| Compound | Symmetry | System | Functional | Remark | Result |
|---|---|---|---|---|---|
| C8H4N2 | P21/c | 1.5 GPa | non-SCC DFTB+LJ (tight binding) | doubtful | electron effective mass 7.46 m_e |
| Mo4Cu3 | Fmmm | +1.2% [001] uniaxial strain | PET-OMAD-S (machine-learned potential) | - | E_strained − E_unstrained 1.154 meV/atom; uniaxial normal stress (compression negative) 2.227 GPa |
| ordered Au3In0.5Al0.5 | P4/mmm | - | PBEsol | - | volume 17 Å³ per atom |
| AgAl3 | P63/mmc | - | LDA | - | theoretical band gap Eg 0.0 eV |
| La3Rh2ZnGa2 | Amm2 | - | PBEsol | - | length of lattice vector a 4.052 angstrom; cell parameter along the b axis 12.30 angstrom; c 7.126 angstrom; mass density 7.734 g/cm^3; average nearest-neighbor distance ⟨dNN⟩ 2.837 angstrom |
| BeMgGe2As4 | I-42m | - | PET-MAD-S 1.6 (machine-learned potential) | - | bulk modulus B0 63 GPa |
| Sn2H4O2SSe | Pc | - | HSE06+BSE | - | EB of the lowest-lying direct exciton 0.572 eV; n_BSE(589 nm) 2.417 |
| TiAs2O6F2 | P-3m1 | constrained to the TiP2O6F2 lattice | evGW0@r2SCAN | - | theoretical smallest direct gap 5.754 eV |
| Nb3Se2 | I4/mmm | +1% isotropic strain within the (001) plane | LDA | - | density of states within about 0.2 eV of the Fermi energy 0.442 states/eV per atom |
| FeMn2PtNi4 | Pmmm | - | BLYP | not the ground state; doubtful: it includes the strain energy of another functional's geometry | ΔHf -0.1 eV/atom |
| CO2 | P42/mnm | started as P42/mnm | r2SCAN | doubtful: it includes the strain energy of another functional's geometry | ΔHf -1.3 eV/atom |
| Ba3SrV2O8 | Amm2 | - | r2SCAN | - | length of lattice vector a 5.596 angstrom; cell parameter along the b axis 5.557 angstrom; c 13.10 angstrom; mass density 5.949 g/cm^3; average nearest-neighbor distance ⟨dNN⟩ 2.157 angstrom |